Simulation summary

Within DFT-PBE, a V_Hg^{×} center in Hg3Li (No. 194) (24-atom host supercell, Li-rich regime) is found to have a defect formation enthalpy ΔHf of 0.10 eV.

Within PBE0@PBE, Ta2O5 (Cmmm) is found to have a calculated widest band gap in the vicinity of the Fermi level of 4.609 eV and a calculated HOMO-LUMO energy gap ΔEHL of 4.609 eV. As measured, Ta2O5 (phase not stated) has a band gap of 4.0 eV (approximate).

A nanosheet of NbS2 (No. 194) (N = 3 layers) was studied in DFT-PBEsol, where its electronic DOS in a window of about ±0.2 eV centered on the Fermi energy equals 0.828 states/eV per atom.

Al2C4Ta3Ti3 (No. 156) was studied in PET-OMAD-S (machine-learned potential), where its modulus of rigidity (Hill average) equals 119.1 GPa, its aggregate Young's modulus Y (VRH) equals 291.0 GPa, its C11 equals 327.4 GPa, its C12 equals 90.90 GPa, its C13 equals 109.3 GPa and its C33 equals 295.4 GPa.

Within DFT-PBE, D023 Al3Hf(100) surface (No. 139) (6.0 Å slab) is found to have an E_surf of 1.71 J m-2.

Within DFT-r2SCAN, BiCuOTe(100) surface (No. 129) (4.0 Å slab) is found to have an electron affinity (EA) of 3.66 eV.

Within WC, AlN4Sc3 (No. 215) is found to have an alloy formation enthalpy from the F-43m parent compounds AlN and ScN of 65.77 meV/atom.

Within SevenNet-l3i5+D3(BJ) (machine-learned potential), fergusonite O4TaY(010) surface (No. 15) (16.6 Å slab) is found to have an E_surf of 1.56 J m-2.

Within DFT-PBE, a Se_Te^{×} center (next to 1 Bi and 2 Sb) in a sheet of Bi2Sb2SeTe5 (calculated in a cell of 20 atoms) (remark: doubtful) is found to have an electron affinity (EA) of 4.67 eV.

An As_Ge center in GeSn (No. 119) (12.5% As-doped, under +1.5% (001) epitaxial strain) was studied in DFT-PBEsol, where its electronic DOS in a window of about ±0.4 eV centered on the Fermi energy equals 0.176 states/eV per atom.

Within PBE+D3, AgAl3(111) surface (No. 221) (11.6 Å slab) is found to have an electronic DOS in a window of about ±0.2 eV centered on the Fermi energy of 0.424 states/eV per atom.

A sheet of PbTiTe3 (R3m) (1 layer) was studied in DFT-PBE (remark: doubtful), where its workfunction equals 4.24 eV.